Q: What does HSE03 give for monoclinic Rb₅H₃Cl₂(100) surface (C2/m, monoclinic) (film thickness 12.5 Å)?
A: The ionisation energy is 4.02 eV.

Q: What does DFT (LDA) give for monoclinic GaAl₂Sb₃(010) surface (Cc, monoclinic) (film thickness 6.5 Å)?
A: The ionisation energy is 5.05 eV.